compound	space group	method	remark	formation energy from the elements [eV atom⁻¹]
Ba3Ga3Si2SbO14	P321	HSE06	-	-2.60
Ga$_4$NP$_3$	P3m1	MS2	doubtful: it includes the strain energy of another functional's geometry	-0.27